Simulation summary

| Compound | Symmetry | Case | Method | Result |
|---|---|---|---|---|
| Ru6NiCu2Al5 | P4mm | - | HSE12s | density of states within about 0.4 eV of the Fermi level 0.699 states/eV per atom |
| BaCd2 | Imma | (110) surface, 6.6 Å film | PBEsol | density of states within about 0.2 eV of the Fermi level 0.889 states/eV per atom |